bare Mo(110), reaction Et2S → C2H5S* + C2H5* (Et2S = diethyl sulfide), 1.12 nm² cell
functional: r²SCAN+rVV10
remark: not checked against measurements
ΔE, separated reactants → adsorbed products: -3.67 eV

BNB* → BN* + B* on Ru(10-15)
functional: r²SCAN+rVV10//rev-vdW-DF2
remark: not checked against measurements
reaction energy for separately adsorbed reactants and products: -0.22 eV

reaction CH3CH(CH3)NC(CH3)(O)NCH(CH3)CH3* → iPr-amd* + O* on Co(0001), iPr-amd: N,N'-diisopropylacetamidinate
functional: r²SCAN+rVV10//rev-vdW-DF2
remark: not checked against measurements
reaction energy for separately adsorbed reactants and products: -0.97 eV

hydroxylated monoclinic ZrO2(-111), with 4.5 bridging OH per nm², reaction O-Zr(C5H5)(NMe2)2* + O → O-Zr(C5H5)(NMe2)(NMeCH2)* + OH (hydrogen abstraction by a radical; following O-H* + ZrCp(NMe2)3 → O-Zr(C5H5)(NMe2)2* + HNMe2; the grafted Zr is bonded to two O of the surface), 1.33 nm² cell
functional: rev-vdW-DF2//r²SCAN+rVV10
remark: not checked against measurements
ΔE_rxn from the separated reactants to the separated products: -1.10 eV

CH3CHOH* → CH3CHO* + H* on W(110)
functional: optB88-vdW//rev-vdW-DF2
remark: not checked against measurements
reaction energy for separately adsorbed reactants and products: -1.25 eV

non-crystalline Ta2O5 with 4.7 surface OH groups per square nanometer, reaction O-H* + MoCl5 → O-MoCl4* + HCl at a full inhibitor layer of butylphosphonic acid (bound by BuPO3H2 + OH* → PC4H10O3* + H2O; 4.7 per nm²), less one molecule per cell,, surface cell area 1.27 nm²
functional: rev-vdW-DF2//r²SCAN+rVV10
remark: not checked against measurements; one patch of a glass that a learned potential made; other bonds change too; the reference layer relaxed to a lower form; the separated products may be too high; the slab has a lower form
ΔE_rxn (separated reactants → separated products): 0.54 eV

amorphous SiO2 with 4.1 OH per nm², reaction [C4H10O2Si]H* + RuO4 → [C4H10O2Si]ORuO2(OH)* at a full inhibitor layer of butyltrihydroxysilane (bound by Si(nBu)(OH)3 + H* → SiC4H11O2* + H2O; 2.8 per nm²), less one molecule per cell,, 1.45 nm² cell
functional: optB88-vdW//r²SCAN+rVV10
remark: not checked against measurements; one patch of a glass that a learned potential made; the slab has a lower form
ΔE, separated reactants → adsorbed products: -1.33 eV

Cu2O(100) with 5.6 bridging OH per nm² (a model of copper's native oxide), reaction O-H* + MoO2Br2 → O-MoO2Br* + HBr, 1.43 nm² cell
functional: r²SCAN+rVV10
remark: not checked against measurements
ΔE, separated reactants → adsorbed products: -1.05 eV
ΔE_rxn (separated reactants → separated products): -0.57 eV
desorption energy of the gaseous by-product: 0.48 eV